Calculated properties

PBE run on K2ClBr (space group R-3m), -0.8% biaxial strain in the (0001) plane finished: unit-cell parameter a = 4.582 angstrom, c = 22.86 angstrom, density = 2.320 g/cc, mean distance to the closest neighbouring atom = 3.235 angstrom, smallest first-neighbour distance of bromine = 3.312 angstrom, maximum first-shell bond length around bromine = 3.312 angstrom
LDA run on AgPt3 (space group Pm-3m, No. 221) finished: unit-cell parameter a = 3.918 angstrom, density = 19.13 g/cc, mean distance to the closest neighbouring atom = 2.771 angstrom [measured: a = 3.89 Å (L1_2)]
PBEsol run on ordered AlP0.5As0.25Sb0.25 (space group Pmm2, No. 25), -1.5% uniaxial deformation along [001] finished: unit-cell parameter a = 4.046 angstrom, cell parameter along the b axis = 8.102 angstrom, c = 5.597 angstrom, density = 3.318 g/cc, mean distance to the closest neighbouring atom = 2.431 angstrom, smallest first-neighbour distance of aluminum = 2.401 angstrom
PBEsol run on ordered Fe2Sb0.5As0.5 (space group P4mm, No. 99), (110)-plane biaxial strain: -2.4% finished: unit-cell parameter a = 3.745 angstrom, c = 5.718 angstrom, density = 8.713 g/cc, mean distance to the closest neighbouring atom = 2.420 angstrom, smallest first-neighbour distance of iron = 2.391 angstrom, maximum first-shell bond length around iron = 2.719 angstrom
r2SCAN run on ordered Zn2Sn0.5Si0.5O4 (space group F-43m, No. 216) finished: unit-cell parameter a = 8.411 angstrom, density = 5.986 g/cc, mean distance to the closest neighbouring atom = 1.876 angstrom, smallest first-neighbour distance of oxygen = 1.679 angstrom, maximum first-shell bond length around oxygen = 2.039 angstrom
PBEsol run on RhCo (space group P-6m2), +1.5% biaxial strain in the (11-20) plane finished: unit-cell parameter a = 2.643 angstrom, c = 4.203 angstrom, density = 10.70 g/cc, mean distance to the closest neighbouring atom = 2.590 angstrom, smallest first-neighbour distance of rhodium = 2.590 angstrom, maximum first-shell bond length around rhodium = 2.643 angstrom
PBEsol run on anti-CdI2-type Ta2C, (0001)-plane biaxial strain: -1.5% finished: unit-cell parameter a = 3.051 angstrom, c = 4.967 angstrom, density = 15.51 g/cc, mean distance to the closest neighbouring atom = 2.166 angstrom, smallest first-neighbour distance of tantalum = 2.166 angstrom, maximum first-shell bond length around tantalum = 2.166 angstrom [measured: unstrained Ta2C (CdI2 type (C6), P-3m1): a = 3.1, c = 4.94 Å; unstrained Ta2C (P-3m1): density 15 g/cm³]
PBE run on ordered Al0.8Ga0.2P0.8Sb0.2 (space group Cm, No. 8), (001)-plane biaxial strain: -1.5% finished: unit-cell parameter a = 20.46 angstrom, cell parameter along the b axis = 3.932 angstrom, c = 5.701 angstrom, density = 3.182 g/cc, mean distance to the closest neighbouring atom = 2.398 angstrom, smallest first-neighbour distance of aluminum = 2.364 angstrom
PBE run on W3Ta2ZrC6 (space group Cm, No. 8), -1.6% uniaxial deformation along [010] finished: unit-cell parameter a = 16.49 angstrom, cell parameter along the b axis = 3.096 angstrom, c = 5.501 angstrom, density = 13.47 g/cc, mean distance to the closest neighbouring atom = 2.170 angstrom, smallest first-neighbour distance of carbon = 2.094 angstrom
PBEsol run on PtPdTe2 (space group P-3m1, No. 164) finished: unit-cell parameter a = 4.204 angstrom, c = 5.606 angstrom, density = 10.77 g/cc, mean distance to the closest neighbouring atom = 2.789 angstrom, smallest first-neighbour distance of palladium = 2.803 angstrom, maximum first-shell bond length around palladium = 2.822 angstrom
PBEsol run on TiSi2O6 (space group C2, No. 5), (100)-plane biaxial strain: +1% finished: unit-cell parameter a = 9.376 angstrom, cell parameter along the b axis = 5.014 angstrom, c = 5.744 angstrom, density = 2.461 g/cc, mean distance to the closest neighbouring atom = 1.647 angstrom, smallest first-neighbour distance of oxygen = 1.626 angstrom
PBEsol run on ZnPdTi2 (space group P4/mmm, No. 123), (001)-plane biaxial strain: -2% finished: unit-cell parameter a = 3.125 angstrom, c = 6.139 angstrom, density = 7.408 g/cc, mean distance to the closest neighbouring atom = 2.687 angstrom, smallest first-neighbour distance of zinc = 2.683 angstrom, maximum first-shell bond length around zinc = 3.125 angstrom